DFT results

We ran PW91 on the Rb-Fe-Bi compound RbFe₂Bi₂ (I4/mmm) (spins ferromagnetic) and found that its density of states within about 0.4 eV of the Fermi level is 0.519 states/eV per atom, its spin polarisation near the Fermi level is 0.04 % and its largest spin moment on one atom is 2.255 μB.

When B₆N₅P (R32) is calculated with rev-vdW-DF2, the volume is 10.2 Å³ per atom.

When half-Heusler BiNiLu (-0.5% biaxial strain in the (001) plane) is calculated with PBEsol, the density is 11.82 g/cm³, the mean distance to the nearest neighbour is 2.723 Å, the shortest distance from Lu to its first shell of neighbours is 2.723 Å, the longest distance from Lu to its first shell of neighbours is 2.723 Å and the strain normal to the (001) plane is 0.266 %.

When Sn₂ZnO₃ (tin zinc oxide) (Cmm2) is calculated with PBE+D3(BJ), the theoretical band gap is 0.68 eV.